Computed values

SiO2/Si0.75Ge0.25(001) stack with the Si0.75Ge0.25 coherently strained to silicon, Si atom (bonded to 2 O at 1.63 to 1.83 Å and 2 Si at 2.36 to 2.37 Å; 2.4 Å from the defect's centre; 0.7 Å into the Si0.75Ge0.25 from the interface) at interstitial H (charge +1; 1.0 Å into the amorphous SiO2 from the interface) in a stack; HSE (remark: one small model of the interface; the alloy is an ordered stand-in); ground-state IAO charge of Si 0.99 e
nitrogen substituting for oxygen in amorphous indium gallium zinc oxide (In:Ga:Zn = 4:1:1), EF = CBM, chemical-potential references ½N2, ½O2; DD-PBE0 (remark: a learned potential made the glass; not checked against measurements, and a related check on crystals missed); standard deviation of the formation energy over sites, charge state +1 0.36 eV; standard deviation of the formation energy over sites, charge state -1 0.24 eV
gas-phase dissociative ionization e⁻ + Ni(MeCp)H → NiH + MeCp⁺ + 2 e⁻; B2GP-PLYP-D3(BJ)//ωB97X-D3(BJ) (remark: not checked against measurements; spin-contaminated; a ground state's spin is unsure); thermochemical threshold at 0 K 10.95 eV
the gas-phase dissociation MoCl(OMe)⁻ → Mo(OMe)⁻ + Cl; ωB97M-V//ωB97X-D3(BJ) (remark: not checked against measurements); fragmentation energy at 0 K 5.01 eV
c-boron arsenide, Be_B center; r2SCAN with HSE06 band edges + a hydrogenic model with r2SCAN's band mass (remark: this method missed its lab check); (0/-1) charge transition level above the VBM 0.07 eV; (0/-1) charge transition level below the CBM 1.76 eV
clean AlN(10-10), Ga atom (in CH3Ga; bonded to C, and to 2 N and Al of the surface) of reacted GaMe3 (split into CH3Ga (on Al and N) and 2 × CH3 (on Al)), coverage = 1.08/nm2; r2SCAN ΔSCF on r2SCAN+rVV10 geometries (remark: its lab check passed, but had no case like this; its calibration, in a metal, may not carry over; other products may be lower); Ga 2p3/2 BE (vs. E_vac of the adsorbate-free surface, one-point calibration to experiment) 1122.98 eV
diamond cubic silicon in No. 227, Ni_i-Zn_Si, M_tot = 2 μ_B at q = 0, M_tot = 1 μ_B at q = -1; HSE (remark: the spin is unsure; such barriers missed their lab check, and real ones can be far lower); Marcus electron-capture barrier, q = 0 0.41 eV; Marcus barrier height for hole trapping at the defect with charge -1 0.71 eV
OH⁻-induced Si–Si cleavage of SiHF2-SiH3 in water (cluster model for Si), extra explicit waters: 3, etchant: 1 M, mechanism: associative; ωB97M-V/SMD//B3LYP-D4 (remark: this method missed its lab check); ΔE_elec of the reactant complex vs. separated reactants -22.3 kJ/mol; ΔE_elec of the first intermediate (adduct) vs. separated reactants -133.2 kJ/mol; electronic energy of TS2 (Si–Si bond cleavage) relative to separated reactants -77.8 kJ/mol; electronic energy ΔE of intermediate 2 (after bond scission, with a new group bound to the centre) referenced to the free reactants -87.1 kJ/mol; electronic energy of TS3 (2 H transfers) relative to the separated reactants -69.2 kJ/mol; ΔE_elec of the product complex vs. separated reactants -246.1 kJ/mol
amorphous indium gallium zinc oxide with an atomic ratio of In:Ga:Zn = 1:1:4, In atom (neighbours O at 2.07, 2.08, 2.10, 2.15 and 2.19 Å; nearest metal Ga at 2.86 Å; 2.41 Å from the defect) at an O vacancy (charge +1; the missing O was bonded to 1 In and 3 Zn; nearest metals Zn at 1.7 Å, Zn at 1.7 Å, Zn at 1.9 Å, In at 2.4 Å and Ga at 3.6 Å); r²SCAN (remark: not checked against measurements; a learned potential made the glass; this method's Ga and In couplings were 30 to 70% too small in two measured radicals; the isotropic part lacks core polarization; this form is never the stable one in HSE06); isotropic hyperfine constant A_iso of ¹¹⁵In -49.4 MHz; smallest-magnitude principal value of the ¹¹⁵In hyperfine tensor -45.1 MHz; intermediate-magnitude principal value of the ¹¹⁵In hyperfine tensor -51.3 MHz; principal value of A(¹¹⁵In) with the largest magnitude -52.0 MHz
Mg3Ir in No. 194, r²SCAN geometry; r2SCAN + spin-orbit coupling + Boltzmann transport with a constant mean free path (remark: the same calculation in r2SCAN missed its lab check); ordinary low-field Hall coefficient RH for B ∥ a at 295 K (negative for electrons) 1.18 ×10⁻¹⁰ m³/C; low-field ordinary Hall coefficient RH at 295 K for B ∥ c 1.19 ×10⁻¹⁰ m³/C; orientationally averaged weak-field ordinary Hall coefficient at 295 K 1.18 ×10⁻¹⁰ m³/C
the reaction ScCp2Cl* + Al(N(CH3)2)2* → ScCp2* + Al(N(CH3)2)2Cl* on Al/Sc-terminated Al3Sc(111); harmonic transition-state theory on rev-vdW-DF2 (remark: this method missed its lab check on barriers); log10 k_fwd (s⁻¹ per site, unit coverages) at 200 °C 6.5; log10 k_fwd (s⁻¹ per site, unit coverages) at 300 °C 7.4; log10 k_fwd (s⁻¹ per site, unit coverages) at 400 °C 8.0; log10 kb (s⁻¹ per site, unit coverages) at 300 °C 8.6
Hf0.5Zr0.5O2 (orthorhombic, (100) orientation) on SiO2 (amorphous), Hf atom (bonded to 6 O at 2.05 to 2.10 Å; 2.3 Å from the defect's centre; 4.2 Å into the orthorhombic Hf0.5Zr0.5O2 from the interface) at an O vacancy (charge +2; 3.0 Å into the orthorhombic Hf0.5Zr0.5O2 from the interface) in a stack; HSE06 ΔSCF (remark: atoms' shifts narrowly missed their lab check; one small model of the interface; the alloy is an ordered stand-in; the frozen core made Hf's shifts 21% too large in test molecules); core-level Hf 4f binding-energy shift (relative to the mean line inside the orthorhombic Hf0.5Zr0.5O2 without the defect) 0.30 eV
Os in P63/mmc, free-standing 0.73 nm diameter [0001] nanowire, 13 atoms per repeat; PBEsol on rescaled r2SCAN geometries (remark: this method missed its lab check on elements' work functions); work function 4.78 eV
titanium trialuminide in No. 139, Pd impurity, chemical potentials bounded by the elemental phases or spontaneous vacancy formation, competing compounds not considered; PBEsol on r2SCAN geometries (remark: the same calculation in r2SCAN missed its lab check; this route is in doubt); activation energy for Al-vacancy-mediated diffusion at equilibrium under Ti-rich conditions, referenced to the most stable site 3.01 eV; activation energy for Al-vacancy-mediated diffusion at equilibrium under Al-rich conditions, referenced to the most stable site 4.61 eV
alumina, O recoil, corundum phase, site bonded to 4 aluminum atoms, 190-atom box at 0 K, knock-on in the [-0.2 -0.8 1 -0.17] direction, 61° from head-on with a bonded neighbor, initial line of flight missing the aluminum atom 3.1 Å ahead by 0.9 Å; r2SCAN molecular dynamics (remark: this method missed its lab check in oxides); displacement threshold Td for residual damage of any type 23.7 eV; TDE for Frenkel pair production (PKA or any other atom) 23.7 eV
P substituting for Al at the Σ7 (321)[-111] symmetric tilt grain boundary in CsCl-type NiAl, substituting on the most open Al site, one solute atom per 0.92 nm²; r²SCAN (remark: not checked against measurements); ΔE_seg from a substitutional site in bulk NiAl (negative = attractive) -0.19 eV
gas-phase reaction WCl5(NMe2) → WCl5 + NMe2; a collision-limit estimate on CCSD(T)//PBE0-D3(BJ) (remark: not checked against measurements; spin-orbit coupling is treated only roughly); log10 of an upper bound on the high-pressure rate constant in s⁻¹ at 200 °C -4.9; log10 of an upper bound on the high-pressure rate constant in s⁻¹ at 300 °C -0.7; log10 of an upper bound on the high-pressure rate constant in s⁻¹ at 400 °C 2.2
gaseous In(OH)3, name: trihydroxoindium; ωB97M-V without VV10//ωB97X-D3(BJ); magnitude of the dipole moment 0.01 D
H2Se on Ru(0001) bearing a (2×2) quarter layer of O at hcp sites, coverage 0.99 per nm², reacted: split into SeH (on Ru) and H (on Ru), 1 Se-H bond opened; rev-vdW-DF2 (remark: not checked against measurements; other products may be lower); ΔE_ads, reactive, from the gas phase (exothermic < 0) -1.92 eV
Hf/N-terminated HfN(100) with adsorbed CHCN; rev-vdW-DF2 (remark: the program warned about an electronic state); Bader net charge Q_ads -1.20 e; ΔWF on adsorption, 1.03 nm² per adsorbate 0.60 eV; top harmonic vibrational frequency of the adsorbed species 3116 cm-1
wurtzite GaN with Si on 18.8% of the cation sites and compensating vacancies on 6.25% of the cation sites, stress-free, one quasi-random Ga36Si9N48 cell; r2SCAN+rVV10; effective coordination number of Ga 3.9; mean bond length of gallium atoms 1.935 Å; effective coordination number of Si 3.8; mean bond length of silicon atoms 1.754 Å; effective coordination number of N 3.6; mean bond length of nitrogen atoms 1.882 Å
Rh(CO)4⁻ formation through loss of neutral SiH3 in DEA to gaseous Rh(SiH3)(CO)4; B2GP-PLYP-D3(BJ)//ωB97X-D3(BJ) (remark: not checked against measurements); thermochemical threshold at 0 K -0.25 eV
MnP-type nickel monosilicide in No. 62, V_Ni-mediated Ge_Ni diffusion, path: the lowest for long-range travel along one line; RPBE (remark: a rival form or path lies close; not checked against measurements); pressure derivative of the migration barrier, dE_m/dP 7.7 Å3; rate of change of the diffusion barrier with equibiaxial tensile strain in the (001) plane -52 meV/%; slope of the hopping barrier versus tensile strain for uniaxial loading along [100] -26 meV/%
amorphous HfO2 with 6.7 OH per nm², C atom (bonded to 2 H, O and C) of intact adsorbed EtOH, coverage 0.84 per nm²; r2SCAN ΔSCF on r2SCAN+rVV10 geometries (remark: its lab check passed, but had no case like this; one small patch, and a learned potential made the glass); C 1s BE (vs. E_vac of the adsorbate-free surface, one-point calibration to experiment) 291.41 eV
amorphous Si3N4 with 4.3 NH2 and 4.3 NH per nm², etch step (*N)3Si(NH2) + HF(g) → (*N)2SiF(NH2) + *NH (HF breaking the Si-N back bond, with a neighbouring group of the surface as the proton's relay), at the Si that starts bonded to N at 1.72, N at 1.75, N at 1.77 and N at 1.77 Å, whose 1.77 Å bond breaks, 1.16 nm² cell; r2SCAN+rVV10 (remark: one patch of a glass that a learned potential made; one site of one small amorphous model; the surface is metastable, as it has a lower form); HOMO level of the slab before the etch step (E_vac = 0) -4.52 eV; energy of the lowest unoccupied state of the initial slab, referenced to vacuum -0.78 eV
amorphous InGaZnO4 of low density (4.75 g/cm³), In atom (bonded to 5 O; 3.10 Å from the defect) at interstitial H (charge -1; as H on metal; nearest metals Zn at 1.6 Å, In at 2.5 Å, Zn at 2.7 Å, Zn at 3.0 Å and In at 3.1 Å); HSE06 on r2SCAN geometries (remark: such values missed their lab check, which had only other elements; a learned potential made the glass; usually not the lowest form at this charge; includes a lasting rearrangement of the glass); quadrupole coupling constant C_Q of ¹¹⁵In -158 MHz
HfCo6Ge6 in No. 191, r²SCAN geometry; r2SCAN + spin-orbit coupling; resistivity–mean free path product for transport along a, constant-λ approximation 32.5 ×10⁻¹⁶ Ω m²; product of bulk resistivity and electron mean free path for current along c, with constant mean free path 8.07 ×10⁻¹⁶ Ω m²; ρλ (constant λ, from direction-averaged σ) 16.2 ×10⁻¹⁶ Ω m²
H_i in the interfacial region of Al2O3 on Si(001), 0.2 Å into the Si from interface 2, the lower (001) face of Si against Al2O3, bonded to 1 O at charge +1, bonded to 1 Si at charge -1; HSE (remark: one site in one model; not converged with the cell's size; its depth differs with its charge; this method missed its lab check); spacing of the (q/q−1) and (q+1/q) charge transition levels, U_eff = ε(q/q−1) − ε(q+1/q), at q = 0 -1.15 eV
gas-phase complex formed between WCl5 and HN(CH3)2 before protolysis releases HCl and leaves W(N(CH3)2)Cl4, doublet state; ωB97X-D3(BJ); d(H–Cl) for the bond formed by the reaction 2.56 Å; MBO of the H–Cl bond that forms in the reaction 0.00
hcp calcium; r2SCAN + Boltzmann transport; λa at 295 K, electron mean free path from (ρλ)_a/ρph,a 20.4 nm; electron mean free path λ along c at 295 K, from the ρλ product and the phonon-limited resistivity 20.3 nm; a-axis electron mean free path at 295 K (current-weighted average) 26.3 nm; current-weighted electron mean free path along the c axis at 295 K 24.4 nm
Σ11 (113)[1-10] symmetric tilt grain boundary in rock-salt TiN; RPBE (remark: not checked against measurements); separation work 2.03 J/m²
polar orthorhombic (Pca21) ZrO2 with Ce on 12.5% of the cation sites, stress-free, one quasi-random Zr28Ce4O64 cell, uniform polarization reversal with oxygen crossing the cation planes, through Pbcm; DFT-LDA (remark: the same calculation in r2SCAN+rVV10 missed its lab check; real films switch at far lower fields); forward intrinsic coercive field (maximum-slope estimate from the switching path) 13.4 MV/cm; intrinsic switching field from the maximum slope of the energy path, backward 13.4 MV/cm